r²SCAN with HSE06 band edges predicts that a missing selenium atom (v_Se) in chalcopyrite AgGaSe2 has a (0/2+) CTL above the VBM of 0.56 eV, a (0/2+) CTL below the CBM of 0.84 eV, a (−/0) CTL above the VBM of 0.98 eV and a (−/0) CTL below the CBM of 0.42 eV.